Simulation summary

* tungsten disilicide (I4/mmm), tungsten-on-silicon-site plus silicon monovacancy pair: r2SCAN (remark: this method missed its lab check on diffusion in compounds; uses lower magnetic states in which it wasn't relaxed; may not be converged with the cell's size) effective energy of formation of the defect at 300 °C, stoichiometric crystal 5.41 eV
* Si adatom on Ni/Si-terminated δ-Ni2Si(001), without reconstruction, thermodynamically most stable termination: PBEsol (remark: not checked against measurements; its lowest form is Si on Ni's site plus Ni adatom; this ideal face wouldn't be stable in equilibrium) E_form^eff (T = 300 °C, vs. bulk crystal at exact stoichiometry) 0.81 eV
* MoSi2 (I4/mmm), interstitial Mo: r2SCAN (remark: not checked against measurements; its lowest form is Mo on Si's site plus Si interstitial; may not be converged with the cell's size) effective energy of formation of the defect at 300 °C, stoichiometric crystal 8.89 eV, complex binding energy (Mo on Si's site and Si interstitial, positive means attraction) 1.48 eV
* isolated Ti adatom on C54-structured TiSi2(011) with Si termination, top atoms shifted to the lowest form found in the cut's own cell, with a the shortest axis and c the longest: RPBE (remark: not checked against measurements; its lowest form is Si vacancy plus Si adatom plus Ti adatom; a lower form of the defect may exist; uses lower magnetic states in which it wasn't relaxed; this form of the face wouldn't be stable in equilibrium) E_form^eff (T = 300 °C, vs. bulk crystal at exact stoichiometry) 0.30 eV
* V_Si on the Si-terminated (101) surface of ThSi2-type LaSi2, outermost atoms shifted to the lowest-energy configuration found without enlarging the as-cut cell: r2SCAN (remark: not checked against measurements; this form of the face wouldn't be stable in equilibrium) E_form^eff (T = 300 °C, vs. bulk crystal at exact stoichiometry) -0.01 eV